With PET-OMat-S (machine-learned potential), we obtain for V4W (I4/m) a bulk modulus of 188 GPa. With HISS, we obtain for Ti6AgIn (Pm-3) (at 1.5 GPa) a V/N of 17 Å³ per atom. With HSE06, we obtain for YRh2GaSi (P4/nmm) a stiffness matrix element C33 of 196.9 GPa, a stiffness matrix element C44 of 54.28 GPa, a Poisson's ratio (Hill) of 0.362, a polycrystalline P-wave velocity of 5.331 km s⁻¹, an aggregate shear-wave velocity VS of 2.476 km s⁻¹ and a Debye characteristic temperature from elastic data of 324.1 K. Calculations on Sr2CuNi3P4 (P-4m2) with PBEsol yield a calculated bandgap of 0.0 eV. With rev-vdW-DF2, we obtain for Mg4Ta2Pd3Pt3 (P4/mmm) a mean density of states in a window of roughly ±0.4 eV centred on EF of 0.454 states/eV per atom. With HSE06, we obtain for Al5P2AsSb2 (Cm) a density of 3.546 g/cc, a mean distance to the closest neighbouring atom of 2.446 Å, a lattice constant a of 7.071 Å, a unit cell dimension b of 20.46 Å, a c-axis length of 7.066 Å and a β (conventional cell) of 109.2 °. Calculations on CdGeMg2O4 (Pmm2) with HSE06+BSE yield a median photon energy of the optical transitions of 4.175 eV. With PBEsol, we obtain for Ti2Fe2Rh2InAl (P-4m2) an E_f of -0.6 eV atom⁻¹. With MACE-MPA-0 (machine-learned potential), we obtain for Ba2PdS (R-3m) (remark: without LO-TO splitting) a maximum zone-center phonon frequency (no LO-TO splitting) of 137 cm-1. With PBEsol, we obtain for Cu2CdSnS4 (copper cadmium tin sulfide) (I-42m) (using the Cu2MnSnS4 cell parameters) a mean distance to the closest neighbouring atom of 2.289 Å and a ⟨d⟩ from the Cd site to its 4 NNs of 2.479 Å. With PBEsol, we obtain for Cd6Zn4Se2TeS7 (Pm) an E_f of -0.6 eV atom⁻¹. With rev-vdW-DF2, we obtain for 1T-VS2 (P-3m1) (-0.5% biaxial strain in the (10-10) plane) a V/N of 17 Å³ per atom. Calculations on SnB2VO6 (R-3) ([0001] axis strained uniaxially by -2.4%) with LDA+U yield a magnetization M of 0.1 μ_B/atom. With GAM, we obtain for Ag4Sn (C2/m) ((100) in-plane biaxial strain of +3.6%) a mean density of states in a window of roughly ±0.2 eV centred on EF of 0.286 states/eV per atom. Calculations on Sn3GeSi8 (Cm) with GFN1-xTB (tight binding) yield a V/N of 26 Å³ per atom. Calculations on Pb3CdSe4 (Amm2) (at 3 GPa) with HSE06 yield a calculated bandgap of 0.7 eV. Calculations on FeNi2Au (R-3m) with LDA yield a mean density of states in a window of roughly ±0.2 eV centred on EF of 0.979 states/eV per atom, a mean Fermi speed of 3.364 10⁵ m/s, a spin polarisation of the electronic states near the Fermi level of -65.55 % and a highest spin magnetic moment among all atomic sites of 2.777 μ_B. With PET-MAD-S 1.6 (machine-learned potential), we obtain for VNiAs (Pnma) ([100] axis strained uniaxially by +3%) a V/N of 13 Å³ per atom. With r2SCAN, we obtain for NbW6Al (P4/mmm) ((001) in-plane biaxial strain of +0.8%) an out-of-plane strain ε⊥ for the (001) orientation of -0.835 %. With PBEsol, we obtain for V7Ge (Pm-3) an E_f of -0.2 eV atom⁻¹. Calculations on WNi3 (P63/mmc) with HSE06 yield a mean density of states in a window of roughly ±0.2 eV centred on EF of 0.527 states/eV per atom. Calculations on PbTeO3 (P21/c) with MACE-MPA-0 (machine-learned potential) yield a bulk modulus of 19 GPa. Calculations on Ni5Sn (R32) (no spin) with TM yield a mean density of states in a window of roughly ±0.4 eV centred on EF of 1.516 states/eV per atom. Calculations on Co4Al3 (I4/mmm) with BLYP yield a mean density of states in a window of roughly ±0.2 eV centred on EF of 1.020 states/eV per atom, a spin polarisation of the electronic states near the Fermi level of -54.90 % and a highest spin magnetic moment among all atomic sites of 1.214 μ_B. Calculations on Ag2SnSe2Te (Cmc21) (pressure: 1 GPa) with HSE06 yield a calculated bandgap of 0.9 eV. Calculations on C22H14 (P-1) (at 0.5 GPa) with HSE06+D3 yield a ΔV/V0 of -3.687 %. With r2SCAN, we obtain for MgBeSi2P4 (I-4) a stiffness matrix element C13 of 66.59 GPa, a stiffness matrix element C33 of 138.0 GPa, a stiffness matrix element C44 of 67.58 GPa, a Poisson's ratio (Hill) of 0.255, a polycrystalline P-wave velocity of 8.183 km s⁻¹ and an aggregate shear-wave velocity VS of 4.694 km s⁻¹. Calculations on BaSiCl6 (Fm-3m) with HSE06 yield an effective mass of electrons of 0.55 mₑ. Calculations on C6H6N2O2S (P-1) with r²SCAN+D3(BJ) yield an effective mass of electrons of 2.49 mₑ. As measured, unstrained Pb3O4 (red lead, P42/mbc) has a band gap of 2.14 eV. Calculations on Pb3O4 (P42/mbc) (+1% biaxial strain in the (100) plane) with HSE06 yield a calculated bandgap of 2.1 eV. Calculations on MgAg2GeTe4 (Ama2) with PET-OMAD-S (machine-learned potential) yield an E_f of -0.2 eV atom⁻¹. Calculations on Ni3InSn3 (Cm) with optPBE-vdW yield a calculated bandgap of 0.0 eV.